- unsupported 6-cation-layer Hf0.5Zr0.5O2 (001) slab cleaved from the monoclinic P21/c phase, Hf and Zr in alternate planes, with 1 × (O replaced by NH) on each face per 27 Å² cell: r2SCAN on r2SCAN+rVV10 geometries (remark: not checked against measurements) surface energy γ (mean of both faces, relative to the crystal and free NH3 and H2O at 0 K) 2.34 J m⁻², energy above the monoclinic bulk (space group P21/c), with NH3 and H2O referenced to the free molecules at 0 K 648.5 meV per cation, ΔE_bulk of the parent phase relative to the m-phase (P21/c) 0.3 meV per cation, ΔE per O → NH substitution vs. the bare slab (NH3 in, H2O out, negative if favorable) 1.117 eV
- a free-standing (0001) film of 8 cation layers cut from α (corundum, R-3c) Al2O3, indexed on a 4.8 × 4.8 × 13.0 Å cell, at -2% biaxial strain, bare: one-shot HSE06 on r2SCAN+rVV10 orbitals and geometries (remark: not checked against measurements) surface energy γ (mean of both faces, relative to the equally strained crystal) 2.01 J m⁻², energy relative to the bulk α (corundum, R-3c) phase without strain 330.7 meV per cation, energy of the equally strained crystal that it was cut from relative to the bulk α (corundum, R-3c) phase without strain 36.8 meV per cation
- unsupported 5-cation-layer ZrO2 (111) slab cleaved from the monoclinic P21/c phase, in-plane lattice relaxed, with areas as cut, bare: one-shot HSE06 on r2SCAN+rVV10 orbitals and geometries (remark: not checked against measurements) surface energy γ (mean of both faces) 1.17 J m⁻², relative energy ΔE referenced to monoclinic P21/c bulk 361.1 meV per cation
- unsupported 5-cation-layer HfO2 (111) slab cleaved from the monoclinic P21/c phase, at -3% biaxial strain, bare: r2SCAN on r2SCAN+rVV10 geometries (remark: not checked against measurements) surface energy γ (mean of both faces, relative to the equally strained crystal) 1.37 J m⁻², total energy minus that of the strain-free bulk P21/c structure 478.4 meV per cation, E_bulk(parent crystal, same strain) − E_bulk(monoclinic P21/c, unstrained) 87.2 meV per cation, magnitude of the vacuum-level offset between the two faces 0.00 eV
- unsupported GaN(100) film (NaCl structure, Fm-3m, 8 cation layers), bare: r2SCAN+rVV10 (remark: not checked against measurements) surface energy γ (mean of both faces) 1.40 J m⁻², E − E_bulk(wurtzite, P63mc) 1062.4 meV per cation, energy of the crystal that it was cut from relative to the bulk wurtzite (P63mc) phase 867.8 meV per cation, magnitude of the vacuum-level offset between the two faces 0.00 eV
- CoSi in P213, (210) surface, outer planes as cut: CoSi/Co/Si/CoSi at depths of 0.0/0.2/0.3/0.4 Å: optB88-vdW//rev-vdW-DF2 (remark: not checked against measurements) surface energy γ 2.06 J m⁻²
- PdAl in P213, (201) surface, outer planes as cut: Pd/Pd/Al/Al at depths of 0.0/0.2/0.4/0.7 Å: RPBE//rev-vdW-DF2 (remark: not checked against measurements) surface energy γ 1.61 J m⁻²
- IrSi in Pnma, (111) surface, outer planes as cut: Ir/Si2/Ir/Si at depths of 0.0/0.1/0.2/0.5 Å, axes: 5.6 × 3.3 × 6.3 Å: rev-vdW-DF2 (remark: not checked against measurements) surface energy γ 2.33 J m⁻²